Simulation summary

GGA-PBEsol predicts that Y3AlO [Pm-3m] has a density of states within about 0.2 eV of the Fermi energy of 0.554 states/eV per atom, a VRH shear modulus G of 56.13 GPa, a Young's modulus (Voigt–Reuss–Hill average) of 139.8 GPa, a c11 of 169.7 GPa, a c12 of 52.46 GPa and a c44 of 54.53 GPa. r²SCAN predicts that Na2NiO2 [R-3m] has a density of states within about 0.2 eV of the Fermi energy of 0.436 states/eV per atom, a spin polarization near EF of 75.89 % and a largest atomic spin magnetic moment of 1.368 Bohr magnetons. DFT-LDA gives Co3Ag2Ni3 [P3m1] a density of states within about 0.2 eV of the Fermi energy of 1.134 states/eV per atom, a spin polarization near EF of -68.67 % and a largest atomic spin magnetic moment of 1.682 Bohr magnetons. DFT-LDA predicts that Ti2HfZn [I4/mmm] (lattice parameters set to Ti2NbZn values) has a density of states within about 0.2 eV of the Fermi energy of 0.736 states/eV per atom and a ⟨vF⟩ of 2.608 10⁵ m/s.